Calculated properties

We ran optB86b-vdW on tetragonal AlMn3Ta2 (P4/mmm, No. 123) (biaxially strained by -3.6% in the (110) plane) and found that its density of states within about 0.2 eV of the Fermi level is 0.829 states/eV per atom, its spin polarisation near the Fermi level is -64.32 %, its largest spin moment on one atom is 0.797 μB, its energy relative to the unstrained cell is 46.69 meV/atom and its mean in-plane stress, positive in tension is -16.60 GPa.